Calculated properties

With BSE on r²SCAN, we obtain for As2S5 (Fdd2, no. 43) (element: S, site: S2) a depth of the S K edge's first peak under the conduction band by the Bethe-Salpeter equation of 1.5 eV and a linear dichroism of the S K edge of 0.32 Mb.
Calculations on CsLa2AgS4 (Cmcm) (element: S, site: S1) with BSE on r²SCAN yield a depth of the S K edge's first peak under the conduction band by the Bethe-Salpeter equation of -0.9 eV and a linear dichroism of the S K edge of 0.17 Mb.
Calculations on Na2Pb3S4 (C2/m) (element: S, site: S2) with BSE on r²SCAN yield a depth of the S K edge's first peak under the conduction band by the Bethe-Salpeter equation of -1.5 eV and a linear dichroism of the S K edge of 0.20 Mb.